First-principles data

1. rhombohedral ordered Rb0.5Li0.5PbCl3 (space group R3, rhombohedral): r2SCAN+rVV10 shifted to the HSE06 gap n(0) 1.90, high-frequency relative permittivity 3.60, refractive index at 589 nm 1.96, long-wavelength birefringence 0.011, birefringence at 589 nm 0.011, ν_d 20
2. triclinic ordered Sr1.5Ca0.5NiWO6 (space group P1, triclinic): r2SCAN+U shifted to the HSE06 gap n(0) 2.13, high-frequency relative permittivity 4.53, refractive index at 589 nm 2.19, long-wavelength birefringence 0.011, birefringence at 589 nm 0.011, ν_d 24
3. Ba2AuP (space group Fm-3m): r2SCAN+rVV10 shifted to the HSE06 gap n(0) 3.82, high-frequency relative permittivity 14.6, refractive index at 589 nm 3.25, E_onset (direct absorption, α = 1/μm) 1.30 eV, theoretical blueshift of the absorption onset from the bandgap 0.27 eV, E_onset (direct absorption, α = 10/μm) 1.36 eV
4. Rb3PbF7 (space group Cm): r2SCAN shifted to the HSE06 gap n(0) 1.47, high-frequency relative permittivity 2.16, refractive index at 589 nm 1.48, long-wavelength birefringence 0.016, birefringence at 589 nm 0.019, ν_d 53
5. monoclinic C12H12O2 (space group P2_1/c, monoclinic): r2SCAN+rVV10 shifted to the HSE06 gap n(0) 1.86, high-frequency relative permittivity 3.44, refractive index at 589 nm 1.94, long-wavelength birefringence 0.234, birefringence at 589 nm 0.282, ν_d 13
6. rhombohedral SrLaAsSe (space group R3m, rhombohedral): r2SCAN+rVV10 shifted to the HSE06 gap n(0) 2.77, high-frequency relative permittivity 7.70, refractive index at 589 nm 3.33, long-wavelength birefringence 0.106, birefringence at 589 nm 0.008, E_onset (direct absorption, α = 1/μm) 1.71 eV
7. monoclinic PCl5 (space group C2/m, monoclinic): r2SCAN+rVV10 shifted to the HSE06 gap n(0) 1.90, high-frequency relative permittivity 3.61, refractive index at 589 nm 1.97, long-wavelength birefringence 0.098, birefringence at 589 nm 0.137, ν_d 15; vs observed: PCl5 (tetragonal, P4/n): refractive index 1.708 (single crystal, at 589 nm, along c)
8. C15H13N5O2 (space group Pc): r2SCAN+rVV10 shifted to the HSE06 gap n(0) 1.83, high-frequency relative permittivity 3.34, refractive index at 589 nm 1.91, long-wavelength birefringence 0.289, birefringence at 589 nm 0.348, ν_d 13
9. triclinic Ag6Mo10O33 (space group P-1, triclinic): r2SCAN shifted to the HSE06 gap n(0) 2.30, high-frequency relative permittivity 5.31, refractive index at 589 nm 2.41, long-wavelength birefringence 0.145, birefringence at 589 nm 0.168, ν_d 15
10. Co2RhS4 (space group Imma): r2SCAN shifted to the HSE06 gap n(0) 3.98, high-frequency relative permittivity 15.8, refractive index at 589 nm 3.49, long-wavelength birefringence 0.155, birefringence at 589 nm 0.929, E_onset (direct absorption, α = 1/μm) 1.51 eV
11. triclinic C6H18MnN4Se3Sn (space group P-1, triclinic): r2SCAN+rVV10 shifted to the HSE06 gap n(0) 1.98, high-frequency relative permittivity 3.91, refractive index at 589 nm 2.07, long-wavelength birefringence 0.095, birefringence at 589 nm 0.127, E_onset (direct absorption, α = 1/μm) 2.60 eV
12. monoclinic Ca(OH)2 (space group P2_1/c, monoclinic): r2SCAN shifted to the HSE06 gap n(0) 1.64, high-frequency relative permittivity 2.68, refractive index at 589 nm 1.65, long-wavelength birefringence 0.022, birefringence at 589 nm 0.022, ν_d 62; vs observed: Ca(OH)2 (portlandite): refractive index 1.574 (single tabulated value); Ca(OH)2 (portlandite, P-3m1): size of the birefringence 0.029 (optically negative)